We ran HSE06 on the Si-site vacancy in the interface region of SiO2 on a 4H-SiC(1-100) substrate (distance to interface 1: 1.9 Å, within 4H-SiC, site coordination: 4 C) (remark: one site in one model; a metastable level; this method missed its lab check) and found that its thermodynamic charge-state transition energy (-1/-2) measured from the valence band top of 4H-SiC is 2.44 eV, its depth of the -1/-2 charge transition level below the conduction band edge of 4H-SiC is 0.69 eV, its Fermi level above the amorphous SiO2 VBM at which charge states -1 and -2 have equal formation energy is 4.59 eV and its thermodynamic transition level (-1/-2), energy below the conduction band minimum of amorphous SiO2 is 2.88 eV.